{"formula": "rhombohedral Cu2Ti3Sb(PO4)6", "sg": "#146", "xc": "r2SCAN+U shifted to the HSE06 gap", "calculated absorption onset relative to the band gap [eV]": 0.00, "direct absorption onset at α = 10 μm⁻¹ [eV]": 1.34, "direct optical absorption coefficient α at λ = 589 nm [per μm]": 24, "ideal PCE at 0.5 μm absorber thickness (direct transitions only) [%]": 30.7}
{"formula": "orthorhombic Cs2PdWSe4", "sg": "#70", "xc": "r2SCAN+rVV10", "W–Se nearest-neighbor distance [angstrom]": 2.36, "Pd–Se nearest-neighbor distance [angstrom]": 2.52, "Cs–Se nearest-neighbor distance [angstrom]": 3.55}
{"formula": "rhombohedral Tl4UPu3S8", "sg": "#166", "xc": "r2SCAN+rVV10", "U–S nearest-neighbor distance [angstrom]": 2.79, "Pu–S nearest-neighbor distance [angstrom]": 2.80, "Tl–S nearest-neighbor distance [angstrom]": 3.22}
{"formula": "orthorhombic C2H5ClZn", "sg": "#61", "xc": "r2SCAN+SOC", "valence-band spin-splitting energy [meV]": 0.00, "α (VB spin splitting) [eV Å]": 0.00, "spin splitting of the conduction band [meV]": 0.00, "coefficient α of the linear-in-k spin splitting in the conduction band [eV Å]": 0.00}
{"formula": "triclinic Cu2Ti3V(PO4)6", "sg": "#1", "xc": "HSE06", "calculated E_g^dir [eV]": 0.12}
{"formula": "LiPrTiO4", "sg": "P4/nmm", "xc": "r2SCAN", "formation energy from the elements [eV per atom]": -3.3}
{"formula": "Cs2Y2Te3Se", "sg": "P3m1", "xc": "r2SCAN+rVV10", "effective mass of electrons in the (001) plane [m0]": 0.45, "m_e*[001] [m0]": 0.61}
{"formula": "RbPb2InCl8", "sg": "P2/m", "xc": "r2SCAN+rVV10", "In–Cl nearest-neighbor distance [angstrom]": 2.52, "Pb–Cl nearest-neighbor distance [angstrom]": 2.81, "Rb–Cl nearest-neighbor distance [angstrom]": 3.11}
{"formula": "triclinic CaPdVO5", "sg": "#2", "xc": "HSE06", "maximum absolute local magnetic moment on Pd (atomic-sphere integration) [Bohr magnetons]": 0.64, "maximum absolute local magnetic moment on O (atomic-sphere integration) [Bohr magnetons]": 0.26}
{"formula": "CuCoF7", "sg": "Imma", "xc": "r2SCAN+U", "elastic constant C11 [GPa]": 133, "elastic constant C12 [GPa]": 50.8, "elastic constant C13 [GPa]": 17.2, "elastic constant C22 [GPa]": 122, "elastic constant C23 [GPa]": 27.5, "elastic constant C33 [GPa]": 16.2}
{"formula": "tetragonal La2YAs3", "sg": "#139", "xc": "r2SCAN+rVV10", "⟨V_Bader⟩(La) [Å³]": 22.3, "⟨V_Bader⟩(Y) [Å³]": 16.8, "⟨V_Bader⟩(As) [Å³]": 35.3}
{"formula": "tetragonal RaLaCuO2(BO3)", "sg": "#100", "xc": "r2SCAN+U", "unsigned quadrupole coupling constant (QCC) of B [MHz]": 2.66, "highest nuclear quadrupole resonance frequency of boron [MHz]": 1.33}
{"formula": "trigonal Li2TeBr6", "sg": "#162", "xc": "r2SCAN+rVV10", "effective hole mass parallel to the ab plane [m0]": 2.2, "hole effective mass along the c axis [m0]": 1.0}
{"formula": "monoclinic Cs3Ca2NpSe6", "sg": "#12", "xc": "r2SCAN+rVV10", "hole effective mass along the a axis [m0]": 2.1, "hole mass along the b-axis [m0]": 40}
{"formula": "monoclinic Rb2Li2CeO4", "sg": "#12", "xc": "r2SCAN", "E above hull [meV per atom]": 0.0, "cohesive energy E_c [eV per atom]": 4.60, "density [g/cm3]": 4.70}
{"formula": "SrPdGa", "sg": "Pbcm", "xc": "r2SCAN", "interband contribution to ε_2 at 3 eV": 6.3, "interband contribution to ε_2 at 5 eV": 5.4}